First-principles data

With rev-vdW-DF2//r2SCAN+rVV10, we obtain for the reaction Ru(EtCp)2 → C14H17Ru* + H* (by C-H scission; Ru(EtCp)2 = bis(ethylcyclopentadienyl)ruthenium) at a full inhibitor layer of phenylphosphonic acid (bound by PhPO3H2 → PC6H6O3* + ½ H2; 1.9 per nm²) on clean Ru(0001) surface (1.57 nm² cell) (remark: not checked against measurements) a transition-state energy (relative to the separated reactants) of 1.09 eV, an activation barrier (from the adsorbed state) of 2.13 eV, a shift of the transition-state energy by the inhibitor (inhibited less uninhibited surface, each at its best site) of 2.93 eV and a reaction energy (from the separated reactants to the adsorbed products) of 0.80 eV.
With rev-vdW-DF2//r2SCAN+rVV10, we obtain for the reaction [C4H9S]* + Hf(OiPr)4 → OiPr* + [C4H9S]Hf(OiPr)3 (Hf(OiPr)4 = tetraisopropoxohafnium) at a full inhibitor layer of butanethiol (bound by BuSH → C4H9S* + ½ H2; 6.1 per nm²) on clean W(110) surface (1.48 nm² cell) (remark: not checked against measurements; a surface atom is drawn up, over an unknown barrier; an inhibitor lifts off the surface, over an unknown barrier; from a constrained structure, not a true saddle) a transition-state energy (relative to the separated reactants) of 9.32 eV and an activation barrier (from the adsorbed state) of 9.97 eV.
With HSE06-D3(BJ)//r2SCAN+rVV10, we obtain for the reaction O-[C10H23Si]* + HfCl4 → O-HfCl3* + [C10H23Si]Cl at a full inhibitor layer of (dimethylamino)dimethyl(octyl)silane (bound by SiMe2(nOct)(NMe2) + H* → SiC10H23* + C2H7N; 2.8 per nm²), less one molecule per cell, on a-SiO₂ with an OH site density of 4.1 sites/nm² (1.45 nm² cell) (remark: not checked against measurements; an unconfirmed saddle; one patch of a glass that a learned potential made; the reference layer relaxed to a lower form; the slab has a lower form) a transition-state energy (relative to the separated reactants) of 1.17 eV and an activation barrier (from the adsorbed state) of 2.25 eV.
With HSE06-D3(BJ)//r2SCAN+rVV10, we obtain for the reaction Mo(PhEt)2 → Mo(PhEt)* + PhEt (Mo(PhEt)2 = bis(ethylbenzene)molybdenum) on chlorinated m-HfO₂(1̄11) (2.3 terminal Cl/nm², 6.9 bridging Cl/nm²) (1.31 nm² cell) (remark: not checked against measurements; includes the strain of a crowded layer) a reaction energy (from the separated reactants to the adsorbed products) of 0.15 eV, a reaction energy (from the separated reactants to the separated products) of 0.91 eV and a desorption energy of the gaseous product of 0.77 eV.
Calculations on the reaction ZrCp(NMe2)3 → Zr(C5H5)(NMe2)2* + NMe2* (ZrCp(NMe2)3 = (cyclopentadienyl)tris(dimethylamido)zirconium) at a full inhibitor layer of aniline (bound by aniline → C6H6N* + ½ H2; 4.5 per nm²) on bare TiN(100) (1.78 nm² cell, gas at 10 Pa) with transition-state theory on rev-vdW-DF2//r2SCAN+rVV10 (remark: not checked against measurements; from a constrained structure, not a true saddle; the inhibitors move aside, over an unknown barrier; with estimated vibrations) yield a log10 of the reaction probability per collision (250 °C) of -55.9.
Calculations on the reaction Ru(EtCp)2 → C14H17Ru* + H* (by C-H scission, and then H2O leaves to the gas; Ru(EtCp)2 = bis(ethylcyclopentadienyl)ruthenium) at a full inhibitor layer of (dimethylamino)trimethylsilane (bound by SiMe3(NMe2) + H* → SiC3H9* + C2H7N; 2.8 per nm²), less one molecule per cell, on OH-covered wurtzite CoO(0001) (5.7 bridging OH/nm²) as a model for the native oxide on Co (1.40 nm² cell, gas at 10 Pa) with transition-state theory on rev-vdW-DF2//r2SCAN+rVV10 (remark: not checked against measurements; this method nearly closes the oxide's gap; with estimated vibrations) yield a Arrhenius activation energy of the reaction from the adsorbed state (250 °C) of 0.76 eV, a log10 of the rate constant of the reaction from the adsorbed state in s⁻¹ (250 °C) of 5.3, a log10 of the reverse rate constant in s⁻¹ (250 °C) of 11.7 and a log10 of the reaction probability per collision (250 °C) of -6.0.
With rev-vdW-DF2//r2SCAN+rVV10, we obtain for the reaction O-H* + MoF6 → O-MoF5* + HF at a full inhibitor layer of acetic acid (bound by AcOH + OH* → C2H3O2* + H2O; 5.4 per nm²) on amorphous Al2O3 with 7.2 OH per nm² (1.11 nm² cell) (remark: not checked against measurements; from a constrained structure, not a true saddle; its electronic state is in doubt; one patch of a glass that a learned potential made; the constraint may raise the top; the inhibitors move aside, over an unknown barrier; the reference layer relaxed to a lower form; the slab has a lower form; the true top may be higher) a shift of the transition-state energy by the inhibitor (inhibited less uninhibited surface, each at its best site) of 2.97 eV.
Calculations on the reaction MoO2Cl2 → MoO2Cl2* (between the inhibitors) at a full inhibitor layer of butanethiol (bound by BuSH → C4H9S* + ½ H2; 6.5 per nm²), less one molecule per cell, on NiAl(110) (clean surface) (0.92 nm² cell, gas at 10 Pa) with transition-state theory on rev-vdW-DF2//r2SCAN+rVV10 (remark: not checked against measurements; from a constrained structure, not a true saddle; the adsorbed precursor is ionized, so this holds only at about one per cell; the reference layer relaxed to a lower form; the top may be a constrained point on the way into the layer; with estimated vibrations) yield a log10 of the net rate per site in s⁻¹, ignoring competing reactions (250 °C) of -3.8, a log10 of the net rate per site in s⁻¹, ignoring competing reactions (400 °C) of -3.1 and a log10 of the net rate per site in s⁻¹, ignoring competing reactions (550 °C) of -3.9.